Simulation summary

According to r²SCAN, CrV6Ge in Pm-3 (at 6 GPa) has a density of states within about 0.2 eV of the Fermi level of 0.750 states/eV per atom.
At the BLYP level, Cd2Fe3Ti in P4/mmm (on the lattice of TiFe3Al2) shows a magnetic moment of 0.61 μB per atom.